DFT results

LAK run on CdCu3Mg2Y3 (Amm2, no. 38) (remark: doubtful: it includes the strain energy of another functional's geometry) finished: alloy formation enthalpy from the P-62m parent compounds MgYCu and CdYCu = -4.054 meV atom⁻¹